Calculations on Ti on Zr's site next to Y on Zr's site in monoclinic ZrO2 (P21/c) (charge 0, spin 1/2, about C1 symmetry, nucleus: Zr with 7 O at 2.01 to 2.35 Å, 2.19 Å from the atom with the most spin) with DD-PBE0 on HSE06 geometries (remark: a lower, rearranged state exists; the isotropic part lacks core polarization) yield a Zr-91 spin-dipolar hyperfine constant A_dip (A∥ = A_iso + 2A_dip) of -0.70 MHz.